amorphous HfO2 on monolayer WSe2, Hf atom (bonded to 8 O at 2.06 to 2.31 Å; 5.6 Å into the amorphous HfO2 from the interface) in a stack by r²SCAN ΔSCF on HSE06+D3(BJ) geometries (remark: atoms' shifts narrowly missed their lab check; one small model of the interface; the frozen core made Hf's shifts 21% too large in test molecules) → Hf 4f binding energy shift relative to the average inside the amorphous HfO2 0.42 eV
low-density amorphous structure of InGaZnO4 at 5.53 grams per cubic centimetre, O atom (bonded to 1 In and 2 Ga; 3.18 Å from the defect) at an O vacancy (charge +2; the missing O was bonded to 2 In, 1 Ga and 1 Zn; nearest metals Zn at 2.2 Å, In at 2.5 Å, In at 2.6 Å, Ga at 3.0 Å and Ga at 3.3 Å) by LAK on r²SCAN geometries (remark: such values missed their lab check; a learned potential made the glass; includes a lasting rearrangement of the glass) → C_Q(¹⁷O) 5.52 MHz
He–La pair (neutral atoms, isolated), lowest state found, referenced to the free atoms by scalar-relativistic Hartree-Fock (remark: not checked against measurements) → interaction energy ΔE_int at 2.4 Å 0.329 eV, interaction energy ΔE_int at 2.6 Å 0.226 eV, interaction energy ΔE_int at 2.8 Å 0.168 eV, interaction energy ΔE_int at 3 Å 0.129 eV, interaction energy ΔE_int at 3.25 Å 0.093 eV
NH2/NH-terminated amorphous Si3N4 (4.3 NH2/nm², 4.3 NH/nm²), reaction [C5H7O2]* + HfCp2Cl2 → Cl* + [C5H7O2]Hf(C5H5)2Cl (HfCp2Cl2 = dichlorobis(cyclopentadienyl)hafnium) at a full inhibitor layer of acetylacetone (enol) (bound by Hacac + NH2* → C5H7O2* + NH3; 3.4 per nm²), less one molecule per cell,, 1.16 nm² supercell, gas pressure 10 Pa by transition-state theory on r²SCAN+rVV10 (remark: not checked against measurements; a higher saddle may lie on the way; from a constrained structure, not a true saddle; its edge-sharing tetrahedra may be unusually reactive; one patch of a glass that a learned potential made; the slab has a lower form; with estimated vibrations) → log10(A / s⁻¹) for the reaction from the adsorbed state at 250 °C 11.3, log10(k/s⁻¹) from the adsorbed state at 250 °C -24.6